DFT results

When monolayer PtSSe on monolayer PtSe₂, Se-Pt-S from the bottom, in the stacking halfway between AbC AbC and AbC BcA (stacking sequence read from the bottom up, capital letters denote anions, lattice-matched by strain) is calculated with DFT (LDA) (remark: not checked against measurements), the stacking energy relative to AbC AbC is 74.83 meV per unit cell, the interlayer distance between facing atomic planes is 2.950 angstrom and the electrostatic potential step Δφ across the slab (vacuum above minus below) is -656.1 mV.
When a parallel bilayer of MgCl2 on SnS2 in AbC BcA stacking (sites lettered from the bottom, anions in capitals, strained to a common lattice) is calculated with DFT (LDA) (remark: not checked against measurements), the stacking energy relative to AbC AbC is 1.15 meV per unit cell, the interlayer distance between facing atomic planes is 2.984 angstrom, the electrostatic potential step Δφ across the slab (vacuum above minus below) is 108.9 mV, the interlayer shear mode of rigid layers is 18.9 cm⁻¹ and the rigid-layer LBM frequency is 38.2 cm⁻¹.
We ran rev-vdW-DF2 on ZrSSe(S-Zr-Se)/SnS₂ in AbC BcA stacking, ZrSSe on top and its atoms listed from the bottom (stacking sequence read from the bottom up, capital letters denote anions, lattice-matched by strain) (remark: not checked against measurements; sensitive to the choice of valence shells) and found that its stacking energy relative to AbC AbC is 20.70 meV per unit cell and its interlayer distance between facing atomic planes is 3.029 angstrom.
We ran DFT (LDA) on HfSSe(S-Hf-Se)/HfSe₂ in AbC BcA stacking, HfSSe on top and its atoms listed from the bottom (stacking sequence read from the bottom up, capital letters denote anions, lattice-matched by strain) (remark: not checked against measurements; rough, as the gap is nearly or fully closed) and found that its stacking energy relative to AbC AbC is 39.02 meV per unit cell, its interlayer distance between facing atomic planes is 3.034 angstrom, its electrostatic potential step Δφ across the slab (vacuum above minus below) is -103.1 mV, its interlayer shear mode of rigid layers is 7.2 cm⁻¹ and its rigid-layer LBM frequency is 27.3 cm⁻¹.
When a bilayer of BiTeCl (Te-Bi-Cl from the bottom) with its upper layer shifted 1/6 of the cell's long diagonal from AbC CaB stacking (sites lettered from the bottom, anions in capitals, AbC AbC is at 1/3) is calculated with r²SCAN+rVV10 (remark: not checked against measurements), the stacking energy relative to AbC AbC is 58.23 meV per unit cell, the interlayer distance between facing atomic planes is 3.560 angstrom and the electrostatic potential step Δφ across the slab (vacuum above minus below) is -1951.8 mV.
We ran HSE06-D3(BJ) on r²SCAN+rVV10 geometries on a parallel bilayer of CdI2-type ZnCl2 on HfS2 in AbC CaB stacking (stacking sequence read from the bottom up, capital letters denote anions, lattice-matched by strain) (remark: not checked against measurements; sensitive to the layer spacing, which this method didn't relax) and found that its stacking energy relative to AbC AbC is 77.28 meV per unit cell.